Simulation summary

At the GFN1-xTB (tight binding) level, NbWSSe3 (P3m1) (-1.6% biaxial strain in the (0001) plane) (remark: doubtful: it relaxed to a cell whose proportions differ from the given one's by over 8%) shows a lowest q = 0 optical phonon frequency ν_opt (minus sign if imaginary) of 15.09 cm-1.

At the r2SCAN+SOC level, Cu₂Ga₂S₅ (P3̄m1) (at the lattice parameters of Mn₂Ga₂S₅) (remark: doubtful) shows a mean density of states in a window of roughly ±0.2 eV centred on E_F of 0.494 states/eV per atom.

According to HISS, Fe₂Co₂Al (R3̄m) has a calculated E_g of 0.0 eV.

According to HSE06, Ti₂Pt₂NiCuAl₂ (P4̄m2) (at 10 GPa) has a calculated E_g of 0.0 eV.

Experiment gives TeO2 (amorphous) an optical gap of 3.44 eV. At the HSE06 level, TeO2 (Fdd2) (remark: doubtful: it relaxed to a cell whose proportions differ from the given one's by over 8%) shows a calculated E_g of 4.5 eV.

At the HSE06 level, Fr₃Cs₃H₂F₄ (C2/m) shows a calculated minimum direct energy gap of 3.950 eV.

At the PBEsol level, YAlF6 (Fm-3m) shows a VRH Poisson's ratio of 0.308, a longitudinal sound velocity v_l (polycrystalline) of 7.146 km/s, a polycrystalline transverse sound velocity of 3.761 km/s and a θ_D^el of 500.3 K.

At the r2SCAN+D4 level, Cu₂AlBSe₄ (I4̄) shows a static dielectric constant ε_0 of 9.